| compound | symmetry | method | result |
|---|---|---|---|
| MgHfB4 | P6/mmm | r2SCAN meta-GGA | unscreened plasma frequency ωp from the r²SCAN functional 4.88 eV; r2SCAN resistivity of a square wire of width 8 nm at room temperature 22.1 micro-ohm cm; r2SCAN electron-phonon resistivity at 77 K in the Ziman approximation 0.46 micro-ohm cm; τ_Drude (300 K, r2SCAN) 28.2 fs; temperature coefficient of resistivity (TCR) due to electron-phonon scattering at room temperature, calculated with r2SCAN 0.549 % per K; maximum-to-minimum directional resistivity ratio from the r²SCAN functional 1.21 |
| ZrNbSi | Pnma | r2SCAN meta-GGA | unscreened plasma frequency ωp from the r²SCAN functional 3.03 eV; r2SCAN resistivity of a square wire of width 8 nm at room temperature 38.9 micro-ohm cm; r2SCAN electron-phonon resistivity at 77 K in the Ziman approximation 4.26 micro-ohm cm; τ_Drude (300 K, r2SCAN) 14.0 fs; temperature coefficient of resistivity (TCR) due to electron-phonon scattering at room temperature, calculated with r2SCAN 0.388 % per K; maximum-to-minimum directional resistivity ratio from the r²SCAN functional 2.27 |
| Ni3PtSi4 | P21/m | r2SCAN meta-GGA | unscreened plasma frequency ωp from the r²SCAN functional 4.60 eV; r2SCAN resistivity of a square wire of width 8 nm at room temperature 22.7 micro-ohm cm; electron-phonon resistivity at 77 K in the Ziman approximation 2.22 micro-ohm cm; τ_Drude (300 K, r2SCAN) 13.9 fs; temperature coefficient of resistivity (TCR) due to electron-phonon scattering at room temperature, calculated with r2SCAN 0.380 % per K; maximum-to-minimum directional resistivity ratio from the r²SCAN functional 1.70 |
| Hf2GaN | P63/mmc | the bands' velocities (r²SCAN, with PBEsol's spin-orbit correction) | unscreened plasma frequency ωp from the r²SCAN functional 4.14 eV |
| Nd5ThSb6 | C2/m | r2SCAN meta-GGA | unscreened plasma frequency ωp from the r²SCAN functional 2.92 eV; r2SCAN resistivity of a square wire of width 8 nm at room temperature 77.5 micro-ohm cm; r2SCAN electron-phonon resistivity at 77 K in the Ziman approximation 4.41 micro-ohm cm; τ_Drude (300 K, r2SCAN) 23.6 fs; temperature coefficient of resistivity (TCR) due to electron-phonon scattering at room temperature, calculated with r2SCAN 0.351 % per K; resistivity anisotropy ρ_max/ρ_min 1.04 |
| LiPdBi2 | P-3m1 | the bands' velocities (r²SCAN, with PBEsol's spin-orbit correction) | unscreened plasma frequency ωp from the r²SCAN functional 4.65 eV |
| HoPtSi | Pnma | r2SCAN meta-GGA | unscreened plasma frequency ωp from the r²SCAN functional 4.24 eV; r2SCAN resistivity of a square wire of width 8 nm at room temperature 33.3 micro-ohm cm; r2SCAN electron-phonon resistivity at 77 K in the Ziman approximation 5.78 micro-ohm cm; τ_Drude (300 K, r2SCAN) 8.5 fs; temperature coefficient of resistivity (TCR) due to electron-phonon scattering at room temperature 0.358 % per K; maximum-to-minimum directional resistivity ratio from the r²SCAN functional 2.21 |
| TiV2C3 | C2/m | r2SCAN meta-GGA | unscreened plasma frequency ωp from the r²SCAN functional 4.55 eV; r2SCAN resistivity of a square wire of width 8 nm at room temperature 45.4 micro-ohm cm; r2SCAN electron-phonon resistivity at 77 K in the Ziman approximation 3.28 micro-ohm cm; electron momentum relaxation time at room temperature (Drude model) 6.08 fs; temperature coefficient of resistivity (TCR) due to electron-phonon scattering at room temperature, calculated with r2SCAN 0.443 % per K; maximum-to-minimum directional resistivity ratio from the r²SCAN functional 1.34 |
| ordered ScSe0.75S0.25 | Cmmm | r2SCAN meta-GGA | unscreened plasma frequency ωp from the r²SCAN functional 3.58 eV; r2SCAN resistivity of a square wire of width 8 nm at room temperature 57.1 micro-ohm cm; r2SCAN electron-phonon resistivity at 77 K in the Ziman approximation 9.58 micro-ohm cm; electron momentum relaxation time at room temperature (Drude model) 6.58 fs; temperature coefficient of resistivity (TCR) due to electron-phonon scattering at room temperature, calculated with r2SCAN 0.359 % per K; maximum-to-minimum directional resistivity ratio from the r²SCAN functional 1.84 |
| Zr3GaO | Cmcm | r2SCAN meta-GGA | unscreened plasma frequency ωp from the r²SCAN functional 3.39 eV; r2SCAN resistivity of a square wire of width 8 nm at room temperature 28.4 micro-ohm cm; r2SCAN electron-phonon resistivity at 77 K in the Ziman approximation 5.68 micro-ohm cm; electron momentum relaxation time at room temperature (Drude model) 10.2 fs; temperature coefficient of resistivity (TCR) due to electron-phonon scattering at room temperature, calculated with r2SCAN 0.375 % per K; maximum-to-minimum directional resistivity ratio from the r²SCAN functional 6.10 |
| MgPd2Pt5 | I4/mmm | the bands' velocities (r²SCAN, with PBEsol's spin-orbit correction) | unscreened plasma frequency ωp from the r²SCAN functional 4.06 eV |
| Fe3C-type Pd3Si | - | r2SCAN meta-GGA | unscreened plasma frequency ωp from the r²SCAN functional 2.79 eV; r2SCAN resistivity of a square wire of width 8 nm at room temperature 48.1 micro-ohm cm; electron-phonon resistivity at 77 K in the Ziman approximation 4.24 micro-ohm cm; τ_Drude (300 K, r2SCAN) 26.2 fs; temperature coefficient of resistivity (TCR) due to electron-phonon scattering at room temperature, calculated with r2SCAN 0.360 % per K; maximum-to-minimum directional resistivity ratio from the r²SCAN functional 1.55 |
| ScTe | P63/mmc | r2SCAN meta-GGA | unscreened plasma frequency ωp from the r²SCAN functional 2.30 eV; r2SCAN resistivity of a square wire of width 8 nm at room temperature 92.2 micro-ohm cm; r2SCAN electron-phonon resistivity at 77 K in the Ziman approximation 13.84 micro-ohm cm; τ_Drude (300 K, r2SCAN) 11.3 fs; temperature coefficient of resistivity (TCR) due to electron-phonon scattering at room temperature 0.357 % per K; maximum-to-minimum directional resistivity ratio from the r²SCAN functional 2.03 |
| Zr5Pb3Te | P63/mcm | r2SCAN meta-GGA | unscreened plasma frequency ωp from the r²SCAN functional 2.10 eV; r2SCAN resistivity of a square wire of width 8 nm at room temperature 74.2 micro-ohm cm; r2SCAN electron-phonon resistivity at 77 K in the Ziman approximation 12.66 micro-ohm cm; electron momentum relaxation time at room temperature (Drude model) 17.34 fs; temperature coefficient of resistivity (TCR) due to electron-phonon scattering at room temperature, calculated with r2SCAN 0.348 % per K; maximum-to-minimum directional resistivity ratio from the r²SCAN functional 1.90 |
| NiPd3Si4 | P21/m | r2SCAN meta-GGA | unscreened plasma frequency ωp from the r²SCAN functional 5.08 eV; r2SCAN resistivity of a square wire of width 8 nm at room temperature 21.3 micro-ohm cm; electron-phonon resistivity at 77 K in the Ziman approximation 2.52 micro-ohm cm; τ_Drude (300 K, r2SCAN) 11.4 fs; temperature coefficient of resistivity (TCR) due to electron-phonon scattering at room temperature, calculated with r2SCAN 0.370 % per K; maximum-to-minimum directional resistivity ratio from the r²SCAN functional 1.44 |
| PaCu2In | Fm-3m | r2SCAN meta-GGA | unscreened plasma frequency ωp from the r²SCAN functional 4.23 eV; r2SCAN resistivity of a square wire of width 8 nm at room temperature 26.6 micro-ohm cm; r2SCAN electron-phonon resistivity at 77 K in the Ziman approximation 3.42 micro-ohm cm; τ_Drude (300 K, r2SCAN) 16.6 fs; temperature coefficient of resistivity (TCR) due to electron-phonon scattering at room temperature, calculated with r2SCAN 0.345 % per K; maximum-to-minimum directional resistivity ratio from the r²SCAN functional 1.00 |
| Tl2Sc3Te6 | C2/m | r2SCAN meta-GGA | unscreened plasma frequency ωp from the r²SCAN functional 2.25 eV; r2SCAN resistivity of a square wire of width 8 nm at room temperature 83.0 micro-ohm cm; r2SCAN electron-phonon resistivity at 77 K in the Ziman approximation 11.46 micro-ohm cm; τ_Drude (300 K, r2SCAN) 17.0 fs; temperature coefficient of resistivity (TCR) due to electron-phonon scattering at room temperature, calculated with r2SCAN 0.348 % per K; maximum-to-minimum directional resistivity ratio from the r²SCAN functional 2.18 |
| MAX-phase Zr2InN | - | r2SCAN meta-GGA | unscreened plasma frequency ωp from the r²SCAN functional 3.74 eV; r2SCAN resistivity of a square wire of width 8 nm at room temperature 48.5 micro-ohm cm; r2SCAN electron-phonon resistivity at 77 K in the Ziman approximation 4.00 micro-ohm cm; τ_Drude (300 K, r2SCAN) 11.1 fs; temperature coefficient of resistivity (TCR) due to electron-phonon scattering at room temperature, calculated with r2SCAN 0.395 % per K; maximum-to-minimum directional resistivity ratio from the r²SCAN functional 1.10 |
| Sc5As2Se4 | C2/m | r2SCAN meta-GGA | unscreened plasma frequency ωp from the r²SCAN functional 2.87 eV; r2SCAN resistivity of a square wire of width 8 nm at room temperature 70.1 micro-ohm cm; r2SCAN electron-phonon resistivity at 77 K in the Ziman approximation 3.40 micro-ohm cm; τ_Drude (300 K, r2SCAN) 20.8 fs; temperature coefficient of resistivity (TCR) due to electron-phonon scattering at room temperature, calculated with r2SCAN 0.379 % per K; maximum-to-minimum directional resistivity ratio from the r²SCAN functional 1.42 |
| ordered Cu2Te2.5S0.5 | Pmmn | r2SCAN meta-GGA | unscreened plasma frequency ωp from the r²SCAN functional 2.88 eV; r2SCAN resistivity of a square wire of width 8 nm at room temperature 85.9 micro-ohm cm; r2SCAN electron-phonon resistivity at 77 K in the Ziman approximation 22.50 micro-ohm cm; electron momentum relaxation time at room temperature (Drude model) 5.74 fs; temperature coefficient of resistivity (TCR) due to electron-phonon scattering at room temperature, calculated with r2SCAN 0.343 % per K; maximum-to-minimum directional resistivity ratio from the r²SCAN functional 2.38 |
| Pr2PdAs2 | P63/mmc | r2SCAN meta-GGA | unscreened plasma frequency ωp from the r²SCAN functional 1.83 eV; r2SCAN resistivity of a square wire of width 8 nm at room temperature 119.1 micro-ohm cm; electron-phonon resistivity at 77 K in the Ziman approximation 18.57 micro-ohm cm; τ_Drude (300 K, r2SCAN) 15.0 fs; temperature coefficient of resistivity (TCR) due to electron-phonon scattering at room temperature, calculated with r2SCAN 0.350 % per K; maximum-to-minimum directional resistivity ratio from the r²SCAN functional 4.23 |
| BaMg3Hg2 | C2/m | r2SCAN meta-GGA | unscreened plasma frequency ωp from the r²SCAN functional 3.43 eV; r2SCAN resistivity of a square wire of width 8 nm at room temperature 38.5 micro-ohm cm; r2SCAN electron-phonon resistivity at 77 K in the Ziman approximation 9.80 micro-ohm cm; τ_Drude (300 K, r2SCAN) 8.8 fs; temperature coefficient of resistivity (TCR) due to electron-phonon scattering at room temperature, calculated with r2SCAN 0.347 % per K; resistivity anisotropy ρ_max/ρ_min 2.39 |
| Ta2V3Ge | P63/mmc | the bands' velocities (r²SCAN, with PBEsol's spin-orbit correction) | unscreened plasma frequency ωp from the r²SCAN functional 2.92 eV |
| HfPdCu | I4mm | the bands' velocities (r²SCAN, with PBEsol's spin-orbit correction) | unscreened plasma frequency ωp from the r²SCAN functional 4.39 eV |